Calculated properties

Formula	Symmetry	Method	Average nearest-neighbor distance around Ir (CN = 13) [Å]	Average nearest-neighbor distance around Pt (CN = 13) [Å]
iridium platinum cobalt silicide (IrPtCo6Si4)	#6	PBEsol	2.613	2.626